DFT results

Calculations on the (0001) face of magnesium bismuthide (Mg₃Bi₂) [R-3c] (slab thickness = 14.3 Å) with r2SCAN yield an E_vac − E_VBM of 5.33 eV.

With HSE06, we obtain for a neutral I vacancy (next to 1 Ge and 2 Sr) in a sheet of SrGe2I6 (27-atom cell) (remark: doubtful) an E_vac − E_VBM of 5.15 eV.

With TASK, we obtain for the (110) surface of Ag2ClBr [Fmm2] (8.1 Å film) an E_vac − E_VBM of 6.01 eV.

Calculations on the (11-20) face of magnesium zirconate (MgZrO₃) [R-3] (slab thickness = 10.7 Å) with HSE06 yield an E_vac − E_VBM of 7.32 eV.

With HISS, we obtain for the (1 0 0) face of InCd₂NaS₄ [I-42m] (slab thickness = 15.1 Å) an E_vac − E_VBM of 6.92 eV.

With r²SCAN+rVV10, we obtain for a nanosheet of Sn₂CaBr₆ [C2/m] (thickness 1 layer) an E_vac − E_VBM of 6.66 eV.

With HSEsol, we obtain for the (0 0 1) face of InAuTe₂ [I-42m] (slab thickness = 6.9 Å) an E_vac − E_VBM of 6.19 eV.

With PBEsol, we obtain for the (1 0 0) face of AlTa₂O₆ [P4₂/mnm] (slab thickness = 9.3 Å) an E_vac − E_VBM of 4.82 eV.

Calculations on a (0001) film of Gd2O3 (about 12 Å thick) with HSEsol yield an E_vac − E_VBM of 7.08 eV.

Calculations on the (1 1 0) face of LaSO [Cmce] (slab thickness = 8.0 Å) with PBEsol yield an E_vac − E_VBM of 3.65 eV.

With PBEsol, we obtain for the (1 1 0) face of BiAgSr [F-43m] (slab thickness = 7.5 Å) an E_vac − E_VBM of 3.88 eV.

Calculations on the (1 0 0) face of Sn₂Te₅ [C2/m] (slab thickness = 17.5 Å) with r2SCAN yield an E_vac − E_VBM of 4.80 eV.

Calculations on a nanosheet of ordered Hf₀.₅Ti₀.₅Se₂ [C2/m] (thickness 1 layer) with HSE06+D3(BJ) yield an E_vac − E_VBM of 5.77 eV.

Calculations on the (1 1 0) face of Ga₂SiS [I-42d] (slab thickness = 7.8 Å) with PBEsol yield an E_vac − E_VBM of 5.11 eV.

Calculations on the (1 1 0) face of silver(III) oxide (Ag₂O₃) [Fdd2] (slab thickness = 12.1 Å) with HSE06 yield an E_vac − E_VBM of 7.04 eV.

With HSE06, we obtain for the (010) surface of Cs2AuCuSe2 [C2/m] (5.4 Å film) an E_vac − E_VBM of 2.87 eV.

With HSE06, we obtain for the (10-10) surface of BaMnP2S8 [P-3] (10.0 Å film) an E_vac − E_VBM of 6.51 eV.

With TM, we obtain for a nanosheet of ordered SnS₁.₅Te₀.₅ an E_vac − E_VBM of 6.03 eV.

Calculations on the (010) surface of GeS2 [Fdd2] (9.4 Å film) with r2SCAN yield an E_vac − E_VBM of 6.50 eV.

With sX-LDA, we obtain for the (100) surface of In3Ga2P5 [I-4m2] (4.0 Å film) an E_vac − E_VBM of 5.72 eV.

With LDA, we obtain for the (110) surface of NaTaN2 [I-42d] (7.5 Å film) an E_vac − E_VBM of 4.18 eV.

Calculations on the (11-20) face of RhNaSe₂ [R-3m] (slab thickness = 7.6 Å) with LDA yield an E_vac − E_VBM of 4.58 eV.

With HSE06, we obtain for the (1 1 0) face of InCaClBr₂ [Cmcm] (slab thickness = 12.2 Å) an E_vac − E_VBM of 6.41 eV.

With r2SCAN, we obtain for the (0001) surface of MgNiO3 [R-3] (18.0 Å film) an E_vac − E_VBM of 7.68 eV.